crystal	space group	case	theory	result
antiferrodistortive SrTiO3	-	H in an interstitial position neighboring a Mg atom occupying a Ti lattice site, q = -1	r²SCAN	atoms-in-molecules (AIM) charge of one titanium atom 3.3 Å from the defect's center 2.27 e; atoms-in-molecules (AIM) charge of one oxygen atom 3.3 Å from the defect's center -1.32 e; average partial charge from Bader analysis of 2 oxygen atoms 3.7 Å away from the defect center -1.31 e; average partial charge from Bader analysis of 2 titanium atoms 3.9 Å away from the defect center 2.27 e; average partial charge from Bader analysis of 2 strontium atoms 4.1 Å away from the defect center 1.62 e; atoms-in-molecules (AIM) charge of one titanium atom 4.3 Å from the defect's center 2.28 e
VN	No. 187	Ti atom occupying a vanadium lattice site	r²SCAN	Ti Bader charge 1.70 e; atomic magnetic moment of titanium 0 μ_B; relaxation volume 2.3 Å3; closest Ti-N contact 2.08 angstrom; closest Ti-V contact 2.64 angstrom
AlN	-	Ti atom occupying an Al lattice site neighboring a Mg atom occupying an Al lattice site, charge 0, atom: Ti with 4 N at 1.87 to 1.94 Å, part of the defect	r²SCAN	net Bader charge on Ti in the ground state 1.99 e
TaB2	No. 191	Ti_i migration	r²SCAN	Bader charge on Ti at the saddle point 0.78 e; m_Ti at the TS 0 μ_B; relaxation volume at the saddle point 23.9 Å3; minimum Ti-B distance at the transition state 1.97 angstrom; minimum Ti-Ta distance at the transition state 2.08 angstrom